At the SOGGA level, BaO4IBr (space group Aea2) (remark: doubtful: it includes the strain energy of another functional's geometry) shows a formation energy per atom of -1.0 eV per atom.

According to r2SCAN+rVV10, 1T-chromium ditelluride has a formation energy per atom of -0.4 eV per atom.

According to HSE06, Cd2Ni3Si (space group R-3m) has a formation energy per atom of -0.2 eV per atom.

At the GAM level, Ag6InSn (space group Fm-3m) shows a formation energy per atom of 0.0 eV per atom.

At the rev-vdW-DF2 level, ordered CdS0.75Se0.25 (space group Cm) shows a formation energy per atom of -0.7 eV per atom.

According to rVV10, Ca3At4I2 (space group P-1) has a formation energy per atom of -1.7 eV per atom.

At the r²SCAN level, Ba3SrHf2Se4S4 (space group P1) shows a formation energy per atom of -2.1 eV per atom.

According to GGA-PBEsol, Rh3Sn (space group I4/mmm) has a formation energy per atom of -0.3 eV per atom.

According to PET-MAD-S 1.6 (machine-learned potential), Na2Mg2PSb (space group P4mm) has a formation energy per atom of -0.7 eV per atom.

According to r²SCAN, HgCd3Se2Te2 (space group Cmm2) has a formation energy per atom of -0.5 eV per atom.

At the MS2 level, LaAg2 (space group I4/mmm) (remark: doubtful: it includes the strain energy of another functional's geometry) shows a formation energy per atom of -0.2 eV per atom.

At the HSE06 level, Ba2Zn2As2O (space group I4/mmm) shows a formation energy per atom of -1.0 eV per atom.

According to HSE06, In2GeO (space group R-3m) has a formation energy per atom of -0.5 eV per atom.

According to optB88-vdW, In3Y2SbTe6 (space group Cm) (remark: doubtful: it includes the strain energy of another functional's geometry) has a formation energy per atom of -0.7 eV per atom.

According to GGA-PBEsol, Ca4PtPd (space group C2/m) has a formation energy per atom of -0.5 eV per atom.

At the r2SCAN+rVV10 level, In4Bi3SbS4 (space group P1) shows a formation energy per atom of -0.5 eV per atom.

At the PET-OMAD-S (machine-learned potential) level, Mg3Hg3Se5Te (space group P3m1) shows a formation energy per atom of -0.7 eV per atom.

According to SevenNet-l3i5 (machine-learned potential), CaCu2Te2 (space group P-3m1) has a formation energy per atom of -0.6 eV per atom.

According to SCAN, RbHgAlF6 (space group P312) (remark: doubtful: it includes the strain energy of another functional's geometry) has a formation energy per atom of -2.9 eV per atom.

According to GGA-PBEsol, SrCd2Al3 (space group P6/mmm) has a formation energy per atom of -0.1 eV per atom.

According to r²SCAN, SiSeS (space group I212121) has a formation energy per atom of -0.6 eV per atom.

According to GGA-PBEsol, NaMg2InSe2S2 (space group Fmm2) has a formation energy per atom of -1.0 eV per atom.

According to vdW-DF3-opt2, Ca2N2F (space group C2/c) has a formation energy per atom of -1.8 eV per atom.

At the HSE06 level, InAl4Sb2P3 (space group Cm) shows a formation energy per atom of -0.4 eV per atom.